First-principles data

CH2CHCHCH adsorbed on the Mo(110) surface by rev-vdW-DF2 (remark: this method missed its lab check) -> formation energy w.r.t. CH4(g) + H2(g) 2.15 eV
surface reaction P2_ads → 2 P_ads at the Al/Co-terminated (110) surface of CoAl by RPBE//rev-vdW-DF2 (remark: the saddle has no imaginary mode on a rigid slab) -> activation barrier relative to the adsorbed reactant 0.25 eV